Cu₃Pd₄Sb [Pmma] was studied in r2SCAN+rVV10, where its density equals 10.82 g/cc, its formation energy ΔE_cp relative to the most competing phases equals 22 meV per atom, its cohesive energy equals 4.37 eV atom⁻¹ and its DOS at the Fermi level equals 0.31 per eV per atom.